DFT results

formula	space group	observed	functional	remark	me* [m_0]
rock-salt KCl	Fm-3m	electron mass = 0.922 m_e (polaron mass, low temperature, cyclotron resonance)	DFT-LDA	-	0.41
AgCaO4Sb	I-4	-	r²SCAN	-	0.49
AlO4V	P2/c	-	AM05	-	1.76
Li2NaO4V	I-42m	-	MS2	-	2.25
Ba2GaO6V	Fm-3m	-	GGA-PBEsol	-	1.56
Ga2In2Te5Se	Cm	-	r²SCAN+D4+SOC	-	0.12
AsNaSn	P3m1	-	vdW-DF	doubtful	0.22
As3Ga3In2Sb2	Imm2	-	HSE	doubtful: the gap is so narrow that the bands may be inverted	0.03
TlInS2	R3m	-	SCAN	-	0.30
O6P2Ra	P-31m	-	TASK	-	0.55
ZrAuGa	F-43m	-	r²SCAN	-	0.45
AsClSr2	R-3m	-	AM05	doubtful	0.43
NbO4Sc	C2/m	-	DFT-LDA	-	0.95
SSc4Se3Te2	R3m	-	r²SCAN+D3(BJ)	-	0.71
Ga2CS	P-4m2	-	TASK	-	0.27
I8NaRb3	Cm	-	HSE	doubtful	0.43
AgCsF6Pt	P312	-	GGA-PBEsol	doubtful	3.28
AgCuFr2Te4Ti	C222	-	GGA-PBEsol	-	0.83
Al2C2Ca	P-3m1	-	LAK	-	0.41
Cs2H2S	I4/mmm	-	GGA-PBEsol	-	0.41
Ga2MgN4Pb	I-42m	-	vdW-DF-cx	-	0.10
CdCs2O4Zr	I-4	-	optB86b-vdW	-	0.50
HgMg2STe2	Imm2	-	GGA-PBEsol	-	0.13
BiFTe	P63mc	-	HSE	doubtful	0.29
K2Li4LaAcAs4	C2/m	-	SCAN+rVV10	doubtful	0.75
CaFr2H4	I4/mmm	-	GGA-PBEsol	-	0.50
CdClIO2Pb2	Cm	-	optPBE-vdW	-	0.59
half-Heusler HfPtGe	F-43m	-	r²SCAN	-	1.01
LaAu2InO4	P-3m1	-	r²SCAN	-	0.43
Pb7Se5Te2	R-3m	-	r²SCAN	-	0.20
Ga2O11Si4	P-1	-	HSE06+D3(BJ)	-	0.50
BeZnI4	I222	-	TASK	-	0.95